Computed values

Formula & Method & Density of states within about 0.4 eV of the Fermi level [states/eV per atom] \\
\hline
A15 V₃Au & r2SCAN+SOC & 1.331 \\